DFT results

According to DFT-r2SCAN, monoclinic Ge₄Sn₃Si₃C₆ in Cm, no. 8 has a ρ of 5.446 g/cm^3, a mean nearest-neighbour (NN) spacing of 1.901 angstrom, a lattice parameter a of 9.954 angstrom, a lattice constant b of 6.917 angstrom, a unit-cell parameter c of 8.605 angstrom and a lattice angle β of the conventional cell of 124.3 deg.
At the DFT-PBEsol level, Se_O (site 1 of 3) in a sheet of AsO₂ (1 in 16) (remark: doubtful) shows an E_vac − E_VBM of 7.37 eV.